DFT results

Q: What does revPBE give for Ga3Ce3Ge2O10S3 (space group P-62c, #190)?
A: The μ_spin(Ce) is 0.94 Bohr magnetons.

Q: What does HSE06 hybrid DFT give for Co3CeB2 (space group P6/mmm, #191)?
A: The formation energy per atom is -0.2 eV per atom.